According to LAK on r²SCAN geometries, interstitial H (charge 0; as H on metal; nearest metals Zn at 1.7 Å, In at 2.2 Å, Zn at 2.6 Å, Ga at 3.0 Å and Ga at 3.2 Å) in non-crystalline In–Ga–Zn oxide with [In]:[Ga]:[Zn] = 5:1:3 (remark: not checked against measurements; a learned potential made the glass; the structure isn't a minimum in HSE06; this form is never the stable one in HSE06) has an rms width of the whole ESR spectrum from In, Ga and H hyperfine coupling of 19.8 mT, a second-moment width √M_2 of the full In, Ga and H ESR hyperfine envelope omitting the nucleus with the largest share of M_2 of 12.7 mT and an effective fraction of the ~170-atom cell over which the spin is delocalised (participation ratio) of 0.039.
At the HSE06 on r²SCAN geometries level, an O vacancy (charge +1; the missing O was bonded to 2 In, 1 Ga and 1 Zn; nearest metals Ga at 1.9 Å, Zn at 2.0 Å, In at 2.2 Å, In at 2.3 Å and Ga at 3.7 Å) in a-InGaZnO4 model prepared by cooling at 270 K/ps (remark: not checked against measurements; a learned potential made the glass; it may ionize in a larger cell; this form is never the stable one in HSE06) shows an rms width of the whole ESR spectrum from In, Ga and H hyperfine coupling of 201.5 mT, a second-moment width √M_2 of the full In, Ga and H ESR hyperfine envelope omitting the nucleus with the largest share of M_2 of 107.6 mT and an effective fraction of the ~170-atom cell over which the spin is delocalised (participation ratio) of 0.124.
At the HSE06 on r²SCAN geometries level, an O vacancy (charge +1; the missing O was bonded to 2 In and 2 Ga; nearest metals Ga at 1.8 Å, Ga at 1.9 Å, In at 2.6 Å, In at 2.9 Å and Ga at 3.4 Å) in amorphous In-Ga oxide (In:Ga = 2:1) (remark: not checked against measurements; a learned potential made the glass; this form is never the stable one in HSE06) shows an rms width of the whole ESR spectrum from In, Ga and H hyperfine coupling of 65.9 mT, a second-moment width √M_2 of the full In, Ga and H ESR hyperfine envelope omitting the nucleus with the largest share of M_2 of 15.8 mT and an effective fraction of the ~180-atom cell over which the spin is delocalised (participation ratio) of 0.038.
At the r²SCAN level, an O vacancy (charge +1; the missing O was bonded to 3 In; nearest metals In at 1.9 Å, In at 2.1 Å, In at 2.2 Å, Zn at 3.5 Å and Zn at 3.6 Å) in amorphous ternary oxide containing indium and zinc in a mole ratio of 2 to 1 (remark: not checked against measurements; a learned potential made the glass; the structure isn't a minimum in HSE06; it may ionize in a larger cell; this form is never the stable one in HSE06) shows an rms width of the whole ESR spectrum from In, Ga and H hyperfine coupling of 214.2 mT, a second-moment width √M_2 of the full In, Ga and H ESR hyperfine envelope omitting the nucleus with the largest share of M_2 of 66.2 mT and an effective fraction of the ~170-atom cell over which the spin is delocalised (participation ratio) of 0.084.